Calculated properties

[r2SCAN+rVV10] ordered Hf0.25Ti0.75Si (P21/m) (remark: doubtful: it includes the strain energy of another functional's geometry): configurational energy relative to the ordered Pm structure containing 30% unlike pairs = 3.230 meV/atom